DFT results

When orthorhombic HfO<sub>6</sub>Si<sub>2</sub> (#21) (-1% [010] uniaxial strain) is calculated with PBE, the distance from hafnium to the furthest atom in its first coordination sphere is 1.945 Å and the average transverse strain is 0.336 %. We ran LDA on monoclinic Al<sub>5</sub>GaP<sub>6</sub> (#8) (uniaxial ε_[010] = -2.4%, ε<sub>⊥</sub> = 0) and found that its computed lowest direct bandgap is 1.481 eV.